Calculated properties

compound  system  method  remark  result
HF-mediated Si–O bond scission in the SiO2 model cluster SiF3-OSiH3 in water  explicit solvation by 3 further H2O, 1 mol dm⁻³ etchant, by an associative mechanism  ωB97M-V/SMD//B3LYP-D4  this method missed its lab check  Gibbs energy of the fourth transition state relative to the separated reactants (Si-O breaks and H transfer, 25 °C) 26.1 kJ/mol; Gibbs energy of the product complex relative to the separated reactants (25 °C) -3.8 kJ/mol
oxidation of the Si–Si bond in the silicon cluster model Si(SiH3)F2-SiH3 by HO2⁻ in aqueous solution  3 extra explicit H2O, [etchant] = 1 M, multistep oxidation pathway  r2SCAN-D4/SMD//B3LYP-D4  this method missed its lab check  Gibbs energy of the fourth transition state relative to the separated reactants (Si-O forms, Si-Si breaks, O-O breaks and H transfer, 25 °C) -55.0 kJ/mol; Gibbs energy of the product complex relative to the separated reactants (25 °C) -580.8 kJ/mol
aqueous cleavage of the Hf-N bond of Hf(NH2)3-NHHf(NH2)3 (a cluster model of a nitrogen-rich nitride of Hf) by HF2⁻  microsolvated by 3 extra waters, 1 mol/L etchant, metal binds the entering ligand first  r2SCAN-D4/SMD//B3LYP-D4  this method missed its lab check; includes the metal's uptake of water; the metal may hold too few waters; forms with a further bridge, which can be much lower, were left out  Gibbs energy of the fourth transition state relative to the separated reactants (Hf-N breaks, 25 °C) -384.7 kJ/mol; Gibbs energy of the product complex relative to the separated reactants (25 °C) -429.4 kJ/mol
NH4⁺-assisted Ta–O cleavage by aqueous HF2⁻ in the TaO(OH)2-OTaO(OH)2 model of Ta2O5  3 more waters included explicitly, 1 mol dm⁻³ etchant with its components already associated, metal first takes up the new ligand  LC-ωPBE-D3(BJ)/SMD//B3LYP-D4  this method missed its lab check; no saddle was found, so a constrained structure stands in for it; in ωB97M-V/SMD it lies below a neighboring minimum, so is no barrier from that side; includes the metal's uptake of water; the metal may hold too few waters; forms with a further bridge, which can be much lower, were left out  Gibbs energy of the fourth transition state relative to the separated reactants (Ta-O breaks, 25 °C) -95.9 kJ/mol
the aqueous cleavage of the Si-Si bond of SiHF2-SiH3 (a cluster model of silicon) by HF2⁻  3 further explicit waters, etchant at 1 mol/L, associative path  LC-ωPBE-D3(BJ)/SMD//B3LYP-D4  this method missed its lab check; in ωB97M-V/SMD it lies below a neighboring minimum, so is no barrier from that side  Gibbs energy of the fourth transition state relative to the separated reactants (2 H transfers, 25 °C) 36.3 kJ/mol
the aqueous cleavage of the Si-N bond of Si(NH2)3-NHSiF3 (a cluster model of silicon nitride) by acid hydrolysis with H3O⁺  3 further explicit waters, etchant at 1 mol/L, associative path  ωB97M-V/SMD//B3LYP-D4  this method missed its lab check  Gibbs energy of the fourth transition state relative to the separated reactants (3 H transfers, 25 °C) -20.1 kJ/mol; Gibbs energy of the fourth intermediate relative to the separated reactants (adduct, 25 °C) -105.9 kJ/mol; Gibbs energy of the fifth transition state relative to the separated reactants (Si-N breaks and H transfer, 25 °C) 3.9 kJ/mol; Gibbs energy of the product complex relative to the separated reactants (25 °C) -102.4 kJ/mol
Si-O bond-breaking step in wet etching of SiO2 (modeled by the Si(OH)F2-OSiH3 cluster) by liquid water  +3 explicit H2O, pure H2O, associative  DLPNO-CCSD(T)/CBS//B3LYP-D4 plus ωB97M-V/SMD solvation  this method missed its lab check  Gibbs energy of the fourth transition state relative to the separated reactants (Si-O breaks, 25 °C) 49.5 kJ/mol; Gibbs energy of the product complex relative to the separated reactants (25 °C) 23.2 kJ/mol
aqueous cleavage of the Al-O bond of Al(OH)2(H2O)-OSi(OH)3 (a cluster model of a silicate of Al) by HF2⁻ with NH4⁺  3 more waters included explicitly, 1 mol dm⁻³ etchant with its components already associated, metal first takes up the new ligand  PBE0-D3(BJ)/SMD//B3LYP-D4  this method missed its lab check; in ωB97M-V/SMD it lies below a neighboring minimum, so is no barrier from that side; includes the metal's uptake of water; the metal may hold too few waters; forms with a further bridge, which can be much lower, were left out  Gibbs energy of the fourth transition state relative to the separated reactants (Al-O breaks, 25 °C) -46.6 kJ/mol
the aqueous cleavage of the Si-N bond of Si(NH2)2(OH)-NHSiH3 (a cluster model of silicon nitride) by NH3  3 further explicit waters, etchant at 1 mol/L, associative path  ωB97M-V/SMD//B3LYP-D4  this method missed its lab check  Gibbs energy of the fourth transition state relative to the separated reactants (Si-N breaks, 25 °C) 81.6 kJ/mol; Gibbs energy of the product complex relative to the separated reactants (25 °C) 15.5 kJ/mol
the aqueous oxidation of the Ge-Te bond of GeH2(OH)-TeGeH3 (a cluster model of GeTe) by H2O2  3 further explicit waters, etchant at 1 mol/L, multistep oxidation  PBE0-D3(BJ)/SMD//B3LYP-D4  this method missed its lab check  Gibbs energy of the fourth transition state relative to the separated reactants (2 H transfers, 25 °C) -131.8 kJ/mol; Gibbs energy of the fourth intermediate relative to the separated reactants (with the bond whole after the oxidant has split, 25 °C) -145.7 kJ/mol; Gibbs energy of the fifth transition state relative to the separated reactants (Ge-O forms, Ge-Te breaks and Te-O breaks, 25 °C) -118.1 kJ/mol; Gibbs energy of the product complex relative to the separated reactants (25 °C) -209.5 kJ/mol
Ge–O bond cleavage in GeF3-OSiH3 (a cluster model of SiGe oxide) by aqueous OH⁻  explicit solvation by 3 further H2O, 1 mol dm⁻³ etchant, by an associative mechanism  ωB97M-V/C-PCM//B3LYP-D4  this method missed its lab check  Gibbs energy of the fourth transition state relative to the separated reactants (Ge-O breaks, 25 °C) -111.2 kJ/mol; Gibbs energy of the product complex relative to the separated reactants (25 °C) -124.7 kJ/mol
aqueous cleavage of the Si-O bond of SiF3-OSO2OH (a cluster model of SiO2 in sulfuric acid) by water (helped by H3PO4)  explicit solvation by 3 further H2O, 1 mol dm⁻³ etchant, by an associative mechanism  ωB97M-V/C-PCM//B3LYP-D4  this method missed its lab check  Gibbs energy of the fourth transition state relative to the separated reactants (Si-O breaks, 25 °C) -19.0 kJ/mol; Gibbs energy of the product complex relative to the separated reactants (25 °C) -21.8 kJ/mol